DFT results

With r2SCAN+rVV10, we obtain for SnSc3Te2 (space group C2/m) a resistivity times mean free path along worst axis of 25.2 ×10⁻¹⁶ Ω m².

Calculations on C6H4BrHgNO2 (space group C2/c) with r2SCAN+rVV10 yield a mean Bader charge (N) of -1.31 e, a mean Bader charge (H) of 0.13 e, a mean Bader charge (Hg) of 0.91 e, a mean Bader charge (C) of 0.46 e, a mean Bader charge (O) of -1.21 e and a mean Bader charge (Br) of -0.42 e.

With DFT (r2SCAN), we obtain for GaZn2Sc3 (space group P-3m1) an interband ε2 (0.5 eV) of 7.7, an interband ε2 (0.75 eV) of 3.0, an interband ε2 (1 eV) of 6.8, an interband ε2 (1.25 eV) of 16, an interband ε2 (1.5 eV) of 25 and an interband ε2 (2 eV) of 23.

With DFT (r2SCAN), we obtain for the 155Gd Mössbauer spectrum of Gd3VO8H3 (space group P2_1/m) a mean isomer shift against a source in SmPd3 of 0.53 mm/s.